Calculated properties

- CuLaI (C2/m): r2SCAN+rVV10 exfoliation energy 14.1 meV/Å²
- CrCuP2Te6 (C2): r2SCAN+rVV10 exfoliation energy 18.0 meV/Å², exfoliation energy without the dispersion term 3.9 meV/Å²
- InGe6Te8 (R-3): r2SCAN+rVV10 exfoliation energy 21.0 meV/Å², exfoliation energy without the dispersion term 7.25 meV/Å²
- VS3 (P21/m): r2SCAN+rVV10 exfoliation energy 22.1 meV/Å²
- Ge3Te4 (R-3m): r2SCAN+D4 exfoliation energy 18.71 meV/Å²
- Ta3SiTe6 (Pnma): r2SCAN+D4 exfoliation energy 18.5 meV/Å²
- ScSe3 (Cmcm): vdW-DF-cx exfoliation energy 26.2 meV/Å², depth of a free layer's highest filled level below the vacuum's 5.21 eV, net moment of a free layer 0 μB per nm², computed excess of a free layer's band gap over the crystal's 0.00 eV, step in the vacuum level across a free layer 0.00 eV
- VSe5 (Cmcm): r2SCAN+rVV10 exfoliation energy 17.39 meV/Å²
- Nb4Co2Se13 (C2/m): r2SCAN+rVV10 exfoliation energy 21.49 meV/Å²
- MnPt2Se6 (P-31m): r2SCAN+rVV10 exfoliation energy 20.8 meV/Å², exfoliation energy without the dispersion term 2.49 meV/Å²
- Bi2Ca3Te6 (R-3m): r2SCAN+rVV10 exfoliation energy 18.2 meV/Å²
- TaTiSe4 (P2/m): r2SCAN+rVV10 exfoliation energy 22.1 meV/Å², exfoliation energy without the dispersion term 5.09 meV/Å²